DFT results

Compound  System  Theory  Remark  Initial-state Zn 1s binding-energy shift (relative to its element's mean in the defect-free film) [eV]  Initial-state Zn 1s binding-energy shift (relative to the same atom without the defect) [eV]
a-In–Ga–Zn–O with cation ratio In:Ga:Zn = 2:2:1  Zn atom (bonded to 5 O; 3.27 Å from the defect) at interstitial H (charge -1; as H on metal; nearest metals Ga at 1.6 Å, In at 2.5 Å, Zn at 3.3 Å, Zn at 3.3 Å and In at 3.3 Å)  r2SCAN meta-GGA  not checked against measurements; a learned potential made the glass; usually not the lowest form at this charge; without the cell's charged background, about 0.2 eV higher per unit of positive charge; with the core hole its sign may differ  -0.37  0.01